Computed values

BEEF-vdW predicts that L12 Ni3Si (+2.25% shear deformation between [110] and [001]) has a DOS near EF (about ±0.2 eV) of 0.596 states/eV per atom, an average vF of 1.433 10⁵ m/s, an E_strain of 2.216 meV/atom and a shearing stress of 2.901 GPa.